{"formula": "CuO", "sg": "P4₂/mmc, #131", "case": "biaxial ε∥ = -0.75%, (001) plane", "xc": "PET-OMAD-S (machine-learned potential)", "strain energy per atom [meV atom⁻¹]": 0.615, "avg. in-plane stress (+ = tension) [GPa]": -1.241}
{"formula": "WCrO₄", "sg": "Cmmm, #65", "case": "uniaxial strain ε = +1.5% along [001]", "xc": "MACE-MPA-0 (machine-learned potential)", "remark": "doubtful: it relaxed to a cell whose proportions differ from the given one's by over 8%", "strain energy per atom [meV atom⁻¹]": 2.487, "uniaxial stress (tension positive) [GPa]": 4.725}
{"formula": "ordered Mg₀.₇₅Zn₀.₂₅O", "sg": "R3m, #160", "case": "+2% biaxial strain in (0001), no Poisson relaxation", "xc": "PBE", "strain energy per atom [meV atom⁻¹]": 8.564, "avg. in-plane stress (+ = tension) [GPa]": 7.045}
{"formula": "ordered Sn₀.₁₂₅Si₀.₃₇₅Ge₀.₅", "sg": "Amm2, #38", "case": "-3% biaxial strain in (010), no Poisson relaxation", "xc": "LDA", "strain energy per atom [meV atom⁻¹]": 25.26, "avg. in-plane stress (+ = tension) [GPa]": -6.254}
{"formula": "WS₂", "case": "ultrathin sheet, strained -2% along both in-plane axes", "xc": "PBE", "strain energy per atom [meV atom⁻¹]": 13.82, "mean in-plane stress (σxx + σyy)/2 (negative in compression) [N/m]": -3.836}
{"formula": "GaAlO₃", "sg": "Cm, #8", "case": "biaxial ε∥ = -0.8%, (100) plane", "xc": "MACE-MPA-0 (machine-learned potential)", "strain energy per atom [meV atom⁻¹]": 1.088, "avg. in-plane stress (+ = tension) [GPa]": -2.143}
{"formula": "ZnInGaTe₄", "sg": "C2, #5", "case": "biaxial ε∥ = +3%, (001) plane", "xc": "PET-OMat-S (machine-learned potential)", "strain energy per atom [meV atom⁻¹]": 11.06, "avg. in-plane stress (+ = tension) [GPa]": 1.659}
{"formula": "In2Ga2Al3P7", "sg": "I-4m2", "case": "-1% uniaxial strain along [001]", "xc": "SevenNet-l3i5 (machine-learned potential)", "strain energy per atom [meV atom⁻¹]": 0.505, "uniaxial stress (tension positive) [GPa]": -0.705}